compound; case; method; remark; length of the Si–H bond in the adsorbed state [angstrom]
SiH4* on TaSi2(10-12) (Si-terminated) with 6.5 I per nm² pre-adsorbed; A = 1.53 nm²; rev-vdW-DF2; "the surface itself rearranges; an adsorbed state may be short-lived; the search may have missed a lower arrangement of the layer"; 1.49